Q: What does LAK on r²SCAN geometries give for an O atom (bonded to 3 In and 1 Ga; 2.62 Å from the defect) at interstitial H (charge -1; as H on metal; nearest metals Zn at 1.6 Å, Zn at 1.8 Å, In at 2.7 Å, In at 2.7 Å and Zn at 3.2 Å) in amorphous InGaZnO4 (remark: such values missed their lab check; a learned potential made the glass; usually not the lowest form at this charge; includes a lasting rearrangement of the glass)?
A: The ¹⁷O QCC (C_Q) is -2.79 MHz.

Task: estimate the HSE06 on r²SCAN geometries result for an O atom (bonded to 3 In; 2.73 Å from the defect) at interstitial H (charge -1; as H on metal; nearest metals In at 1.9 Å, In at 2.1 Å, In at 3.0 Å, Zn at 3.3 Å and Ga at 3.6 Å) in amorphous oxide with a metal composition of In:Ga:Zn = 4:2:3 (remark: such values missed their lab check; a learned potential made the glass; usually not the lowest form at this charge).
Answer: ¹⁷O QCC (C_Q) 5.28 MHz

Task: estimate the r²SCAN result for an O atom (bonded to 4 Zn; 2.89 Å from the defect) at interstitial H (charge +1; as a hydroxyl; nearest metals Zn at 2.4 Å, Zn at 2.5 Å, Zn at 2.5 Å, Zn at 2.6 Å and Zn at 2.7 Å) in amorphous In-Zn-O with In:Zn = 1:5 (remark: such values missed their lab check; a learned potential made the glass; includes a lasting rearrangement of the glass).
Answer: ¹⁷O QCC (C_Q) -2.19 MHz and EFG asymmetry parameter η 0.88

Q: What does r²SCAN with semicore states give for an O atom (bonded to 2 Ga and 2 Zn at 1.89 to 2.24 Å) in amorphous oxide with a metal composition of In:Ga:Zn = 1:3:6 (defect-free, quenched sample 1) (remark: such values missed their lab check; a learned potential made the glass)?
A: The ¹⁷O QCC (C_Q) is -2.06 MHz.